Simulation summary

Eu2Ni3 (P-3m1) | SevenNet-l3i5 (machine-learned potential) (remark: doubtful: it relaxed to a cell whose proportions differ from the given one's by over 8%) | frequency of the lowest Γ-point optical mode (negative values denote imaginary frequencies): 35.19 cm⁻¹
NiAgIr6 (P4/mmm) | GGA-PBEsol | frequency of the lowest Γ-point optical mode (negative values denote imaginary frequencies): 84.15 cm⁻¹
Co3Ni (P4/mmm) | EAM (force field) | frequency of the lowest Γ-point optical mode (negative values denote imaginary frequencies): 145.4 cm⁻¹
RbIF6 (R-3m) | PET-MAD-S 1.6 (machine-learned potential) | frequency of the lowest Γ-point optical mode (negative values denote imaginary frequencies): -54.54 cm⁻¹
Si2HCl5 (P21/c), pressurized to 0.5 GPa | rVV10 | frequency of the lowest Γ-point optical mode (negative values denote imaginary frequencies): 20.73 cm⁻¹
Sc6SnTe4S (C2/m) | PET-MAD-S 1.6 (machine-learned potential) | frequency of the lowest Γ-point optical mode (negative values denote imaginary frequencies): 66.29 cm⁻¹
Ni2SiGe (Fm-3m), at 8 GPa | GGA-PBEsol | frequency of the lowest Γ-point optical mode (negative values denote imaginary frequencies): 145.5 cm⁻¹
CuNbS3 (C2/m) | MACE-MPA-0 (machine-learned potential) | frequency of the lowest Γ-point optical mode (negative values denote imaginary frequencies): -35.77 cm⁻¹
Sc5Bi4Se (I4/m) | PET-OMAD-S (machine-learned potential) | frequency of the lowest Γ-point optical mode (negative values denote imaginary frequencies): 44.53 cm⁻¹
Ti3Ga4 (Immm) | PET-OMat-S (machine-learned potential) | frequency of the lowest Γ-point optical mode (negative values denote imaginary frequencies): 61.91 cm⁻¹
KIn3As2Se2 (P-4m2) | r²SCAN | frequency of the lowest Γ-point optical mode (negative values denote imaginary frequencies): 26.64 cm⁻¹
Co2InBi2 (P21/m) | PET-OMat-S (machine-learned potential) | frequency of the lowest Γ-point optical mode (negative values denote imaginary frequencies): 46.54 cm⁻¹
W6Ru7 (R-3m) | GGA-PBEsol | frequency of the lowest Γ-point optical mode (negative values denote imaginary frequencies): -78.87 cm⁻¹
C22H14N2 (P21/c), at 6 GPa | PET-MAD-S 1.6+D3(BJ) (machine-learned potential) | frequency of the lowest Γ-point optical mode (negative values denote imaginary frequencies): 62.76 cm⁻¹
Ba2SnTe3 (C2/c) | MACE-MPA-0 (machine-learned potential) | frequency of the lowest Γ-point optical mode (negative values denote imaginary frequencies): -39.26 cm⁻¹
Ru3NiSi4 (R3) | SevenNet-0 (machine-learned potential) | frequency of the lowest Γ-point optical mode (negative values denote imaginary frequencies): 93.45 cm⁻¹
CuTi4Al5 (P4/mmm) | PET-MAD-S 1.6 (machine-learned potential) | frequency of the lowest Γ-point optical mode (negative values denote imaginary frequencies): 81.11 cm⁻¹
TiW3Co8 (P-4m2) | GGA-PBEsol | frequency of the lowest Γ-point optical mode (negative values denote imaginary frequencies): -69.40 cm⁻¹
SrGeS2 (P4/mmm) | GGA-PBEsol | frequency of the lowest Γ-point optical mode (negative values denote imaginary frequencies): -185.6 cm⁻¹
ZnNi5 (P-62m) | MACE-MPA-0 (machine-learned potential) | frequency of the lowest Γ-point optical mode (negative values denote imaginary frequencies): 124.9 cm⁻¹
NbIr2Al (Fm-3m) | GGA-PBEsol | frequency of the lowest Γ-point optical mode (negative values denote imaginary frequencies): -114.1 cm⁻¹
Cu4CdHgCl8 (Amm2) | GFN1-xTB (tight binding) | frequency of the lowest Γ-point optical mode (negative values denote imaginary frequencies): 29.34 cm⁻¹
Cs2GeCl3Br (I4mm) | GGA-PBEsol | frequency of the lowest Γ-point optical mode (negative values denote imaginary frequencies): -70.55 cm⁻¹
hexagonal K3Bi (P63/mmc) | DFT-LDA | frequency of the lowest Γ-point optical mode (negative values denote imaginary frequencies): 29.84 cm⁻¹